Computed values

aminated monoclinic HfO2(001), with 3.8 bridging NH2 and 3.8 bridging OH per nm², band of the O-H stretch of hydrogen-bonded OH bonded to two Hf (the higher in wavenumber of 2 such; one mode per cell) at the reacting site after the step N-H* + MoO2Cl2 → N-MoO2Cl* + HCl, 1.1 nm² cell | PBEsol (remark: the product may have lower forms) | bond length averaged over the stretching bonds 1.029 Å
a-SiO$_2$ terminated by OH at an areal density of 4.1 nm⁻², band of the O-H stretch of hydrogen-bonded OH bonded to Si (2 modes per cell) at the reacting site before the step O-H* + O-MoOCl3* → (O)2MoOCl2* + HCl (earlier: MoOCl4 binds at O-H and loses Cl as HCl), 1.5 nm² surface cell | r2SCAN+rVV10 (remark: one small patch, and a learned potential made the glass) | bond length averaged over the stretching bonds 0.970 Å | Cartesian interatomic force constant along the bond 45.2 eV/Å² | r(H···Cl/O) hydrogen bond 2.05 Å
amorphous Si3N4 with 4.3 NH2 and 4.3 NH per nm², band of the antisymmetric N-H stretch of NH2 bonded to Si (the lower in wavenumber of 2 such; one mode per cell) at the reacting site before the step N-H* + Hf(NMe2)4 → N-Hf(NMe2)3* + HNMe2, 1.2 nm² cell | rev-vdW-DF2 (remark: one small patch, and a learned potential made the glass) | bond length averaged over the stretching bonds 1.023 Å
clean Ir(111), band of the O-C stretch of CH3 bonded to O (one mode per cell) at the reacting site before the step OMe* + H* → MeOH (earlier: MeOH dissociates at a bond to H), 1.0 nm² surface cell | PBEsol | bond length averaged over the stretching bonds 1.367 Å
otherwise H-terminated Si(110), band of the Ge-H stretch of GeH3 bonded to Ge (one mode per cell) at the reacting site after the step Ge2H6(g) → GeH3* + GeH3* (at two bonded surface atoms (bare Si and bare Ge)), 1.3 nm² surface cell | rev-vdW-DF2 (remark: the product may have lower forms) | bond length averaged over the stretching bonds 1.536 Å
a-InGaZnO$_4$ terminated by OH at an areal density of 6.9 nm⁻², band of the O-H stretch of OH bonded to Ga (one mode per cell) at the reacting site before the step O-AlCl2* + H2O → O-AlCl(OH)* + HCl (earlier: AlCl3 monomer binds at O-H and loses Cl as HCl), 1.2 nm² surface cell | PBEsol (remark: one small patch, and a learned potential made the glass) | bond length averaged over the stretching bonds 0.972 Å
Ru(0001), with a quarter layer of O in hcp hollows (2×2), band of the antisymmetric C-H stretch of CH3 bonded to Ru (2 modes per cell) at the reacting site after the step Pt(MeCp)Me3 → Pt(MeCp)Me2* + Me*, 1.0 nm² cell | r2SCAN+rVV10 (remark: the product may have lower forms) | bond length averaged over the stretching bonds 1.094 Å | Cartesian interatomic force constant along the bond 29.9 eV/Å²